Calculated properties

ZrMo2N3 [P-6m2], keeping the ZrNb2N3 lattice
functional: r²SCAN
mean density of states in a window of roughly ±0.4 eV centred on E_F: 0.532 states/eV per atom

Si5C [P3m1], P = 4 GPa
functional: HSEsol
average volume per atom: 15.9 Å³/atom

LiCdSeI [R3m]
functional: HSE
m_e*: 0.18 m_0

CsScS2 [P-3m1]
functional: SCAN
average volume per atom: 26.1 Å³/atom

MgIr2Ga [P4/mmm], -0.75% (100) biaxial strain
functional: r²SCAN
lattice constant c: 3.036 Å
D_calc: 14.27 g/cm³
average nearest-neighbor distance: 2.613 Å
shortest Mg–neighbor distance in the first coordination shell: 2.613 Å
maximum first-shell bond length around magnesium: 2.636 Å
out-of-plane strain ε_⊥ for the (100) orientation: 0.560 %

SrZn2Ge2 [P-3m1]
functional: PET-OMat-S (machine-learned potential)
ΔE_f: -0.23 eV per atom

TiPtCu4 [F-43m], shear strain of +3% between the [110] and [001] directions
functional: HSE
calculated bandgap: 0.00 eV

Ir5CuAl4 [P4/mmm]
functional: PET-OMat-S (machine-learned potential)
remark: without LO-TO splitting
ω_max(Γ): 424 cm^-1

ScHfZr3 [Cm], +0.8% (001) biaxial strain
functional: r²SCAN
unit cell dimension a: 10.21 Å
lattice parameter b: 4.545 Å
lattice constant c: 7.189 Å
D_calc: 7.055 g/cm³
average nearest-neighbor distance: 3.176 Å
shortest Hf–neighbor distance in the first coordination shell: 3.190 Å

YSc2In2N5 [Cm], +4.5% (001) biaxial strain
functional: MACE-MPA-0 (machine-learned potential)
energy relative to the unstrained structure: 45.12 meV per atom
direction-averaged in-plane stress σ_ip (positive for tension): 10.71 GPa

bismuth oxysulfide (Bi2O2S) [Pnnm], uniaxial strain ∥ [001]: +1%
functional: r2SCAN+D3(BJ)+SOC
average volume per atom: 17.9 Å³/atom

ZrMnAu4 [C2/m]
functional: r²SCAN
mean density of states in a window of roughly ±0.2 eV centred on E_F: 0.357 states/eV per atom
spin polarization around the Fermi energy: 15.25 %
largest atomic spin magnetic moment: 4.371 μB

Ti3Cu4 [I4/mmm]
functional: WC
magnetization M: 0.05 μ_B/atom

alpha-Bi2SeO5, +3% (001) biaxial strain
functional: rVV10
remark: without LO-TO splitting
ω_max(Γ): 740 cm^-1

lithium niobate-type magnesium titanate, uniaxial strain ∥ [0001]: -1%
functional: rigid-ion Morse (force field)
energy relative to the unstrained structure: 0.858 meV per atom
uniaxial stress (+ tensile, − compressive): -2.718 GPa

InGa2Al3As4Sb2 [Cm], uniaxial strain ∥ [100]: +3%
functional: HISS
calculated minimum direct band gap: 1.071 eV
energy relative to the unstrained structure: 7.391 meV per atom
uniaxial stress (+ tensile, − compressive): 3.109 GPa